Simulation summary

| formula | space group | system | theory | remark | result |
|---|---|---|---|---|---|
| Nb2WMoSe8 | No. 156 | Bi incorporated on the Nb sublattice (site 1 of 2), site fraction 1/8 | r2SCAN | - | density of electronic states g(E) within roughly 0.4 eV on either side of the Fermi level 0.308 states/eV per atom |
| In4GeS3 | No. 139 | - | PET-MAD-S 1.6 (machine-learned potential) | - | formation energy per atom -0.46 eV/atom |
| LaNpAu4Ge4 | Cmmm | - | MACE-MPA-0 (machine-learned potential) | - | formation energy per atom -0.35 eV/atom |
| RhPt2Ge4(010) surface | No. 12 | 8.4 Å thin film | vdW-DF2 | - | density of electronic states g(E) within roughly 0.2 eV on either side of the Fermi level 0.482 states/eV per atom |
| RbLaTl2I6 | No. 146 | Cd incorporated on the Tl sublattice (site 1 of 2), site fraction 1/6 | PBEsol | - | substitution energy E_sub 1.26 eV |
| Sn4Ge2PbSi | No. 8 | - | PBEsol | - | crystal density 5.837 g/cc; average distance from each atom to its closest neighbor 2.643 angstrom; average distance from Si to its 4 nearest neighbors 2.668 angstrom; average distance from Pb to its 4 nearest neighbors 2.747 angstrom |
| Sb2Se2Te | R3m | Be substituting for Sb (next to 3 Se and 3 Te), 25% Be | HSE06 | - | calculated maximum gap around the Fermi energy 0.676 eV; calculated energy separation between the highest filled and lowest empty states 0.000 eV |
| NdSeF | P4/nmm | - | PBEsol+SOC | - | highest spin moment of any atom 2.865 μB; magnitude of the largest atomic orbital magnetic moment 1.937 μB |
| Ba2AuN | R-3m | (11-20) surface, 18.0 Å film | HSE06 | - | average distance from each atom to its closest neighbor 2.817 angstrom; slab thickness between the outermost nuclei 17.12 angstrom; shortest interatomic distance 2.489 angstrom |
| HfNbTi2O8(010) surface | No. 65 | 10.0 Å thin film | HISS | doubtful: it includes the strain energy of another functional's geometry | surface energy per unit area 0.63 J m-2 |
| barium nickelate | No. 186 | Ti incorporated on the Ni sublattice, site fraction 1/6 | r2SCAN | - | calculated maximum gap around the Fermi energy 1.505 eV; calculated energy separation between the highest filled and lowest empty states 1.505 eV |
| Ti2Cu3Al3 | Pmmm | neutral Al vacancy (site 2 of 3), 32-atom cell | r2SCAN | - | density of electronic states g(E) within roughly 0.4 eV on either side of the Fermi level 0.700 states/eV per atom |